First-principles data

Task: estimate the r2SCAN+rVV10 result for the etch step (*C)3SiH + I(g) → (*C)3Si• + HI(g) (I• taking H) on 4H-SiC(0001):H (1 H per top Si) (0.98 nm² cell) (remark: on the hexagonally stacked one of this polytype's two terraces; without the halogen atom's spin-orbit coupling).
Answer: zero-point correction to the adsorption energy before reaction -0.03 eV and zero-point correction to the reaction energy (from the separated reactants to the separated products) -0.09 eV

Task: estimate the PBEsol on r2SCAN geometries result for In_Ta in a-Ru50Ta50 (mean over sites) (remark: not checked against measurements; a learned potential made the glass; only 2 sites gave a value).
Answer: substitution energy (against bulk In and bulk Ta) 0.79 eV

Task: estimate the ωB97M-V//ωB97X-D3(BJ) result for WCl(OH)⁻(g) → WCl⁻(g) + OH(g) (remark: not checked against measurements).
Answer: dissociation energy at 0 K 4.74 eV

Q: What does r2SCAN-D4//ωB97X-D3(BJ) give for the product complex of the vapor-phase ligand redistribution IrF6 + Al(CH3)3 → Ir(CH3)F5 + Al(CH3)2F (quartet) (remark: not checked against measurements; strong spin-orbit coupling is left out)?
A: The enthalpy at 298 K relative to the separated reactants is -440.9 kJ/mol.